Q: What does transition-state theory on rev-vdW-DF2//r2SCAN+rVV10 give for the reaction O-[C8H11O2Si]* + Ru(EtCp)2 → O-Ru(EtCp)* + [C8H11O2Si]EtCp (Ru(EtCp)2 = bis(ethylcyclopentadienyl)ruthenium) at a full inhibitor layer of trimethoxy(phenyl)silane (bound by SiPh(OMe)3 + H* → SiC8H11O2* + CH4O; 2.1 per nm²), less one molecule per cell, on a-SiO₂ with a surface OH coverage of 4.1 per nm² (1.45 nm² supercell, gas pressure 10 Pa) (remark: not checked against measurements; a higher saddle may lie on the way; from a constrained structure, not a true saddle; one patch of a glass that a learned potential made; the reference layer relaxed to a lower form; the slab has a lower form; with estimated vibrations)?
A: The base-10 logarithm of the per-site net rate in s⁻¹ at 150 °C, assuming no competing reactions is -46.0, the base-10 logarithm of the per-site net rate in s⁻¹ at 250 °C, assuming no competing reactions is -37.5 and the base-10 logarithm of the per-site net rate in s⁻¹ at 350 °C, assuming no competing reactions is -31.7.

Task: estimate the transition-state theory on ωB97M-V//r2SCAN+rVV10 result for the reaction N-H* + HfCp(NMe2)3 → N-Hf(C5H5)(NMe2)2* + HNMe2 (HfCp(NMe2)3 = (cyclopentadienyl)tris(dimethylamido)hafnium) at a full inhibitor layer of trichloro(propyl)silane (bound by Si(nPr)Cl3 + H* → SiC3H7Cl2* + HCl; 2.6 per nm²) on non-crystalline Si₃N₄ with 4.3 surface NH₂ and 4.3 surface NH per square nanometer (1.16 nm² supercell, gas pressure 10 Pa) (remark: not checked against measurements; from a constrained structure, not a true saddle; its edge-sharing tetrahedra may be unusually reactive; one patch of a glass that a learned potential made; the final products' energy is unknown; the slab has a lower form; with estimated vibrations).
Answer: base-10 logarithm of the per-site net rate in s⁻¹ at 150 °C, assuming no competing reactions -31.5, base-10 logarithm of the per-site net rate in s⁻¹ at 250 °C, assuming no competing reactions -26.3 and base-10 logarithm of the per-site net rate in s⁻¹ at 350 °C, assuming no competing reactions -22.7

Q: What does transition-state theory on rev-vdW-DF2//r2SCAN+rVV10 give for the reaction [C4H8O3P]H* + RuO4 → [C4H8O3P]ORuO2(OH)* at a full inhibitor layer of butylphosphonic acid (bound by BuPO3H2 → PC4H10O3* + ½ H2; 5.7 per nm²) on bare Ru(0001) (1.57 nm² cell, gas at 10 Pa) (remark: not checked against measurements; each molecule is taken to wait as the bound ion; the adsorbed precursor is ionized, so this holds only at about one per cell; the reference layer relaxed to a lower form; with estimated vibrations)?
A: The base-10 logarithm of the per-site net rate in s⁻¹ at 150 °C, assuming no competing reactions is -5.2, the base-10 logarithm of the per-site net rate in s⁻¹ at 250 °C, assuming no competing reactions is -4.1 and the base-10 logarithm of the per-site net rate in s⁻¹ at 350 °C, assuming no competing reactions is -3.5.